{"formula": "gaseous Al(CH3)3", "xc": "ωB97M-V//r²SCAN+rVV10", "remark": "only r2SCAN+rVV10 has a lab check's verdict", "dimerisation energy per dimer formed, with bound dimers negative [eV]": -0.97}
{"formula": "gaseous GaF2I", "xc": "r²SCAN+rVV10", "dimerisation energy per dimer formed, with bound dimers negative [eV]": -1.79}